Computed values

- ordered Rb0.5Na2.5As [Immm, orthorhombic], (010) surface, 13.4 Å slab: PBEsol surface formation energy 0.3 J m⁻²
- In8Sn [I4/mmm], (110) surface, 20.4 Å film: PET-OMAD-S (machine-learned potential) surface formation energy 0.4 J m⁻²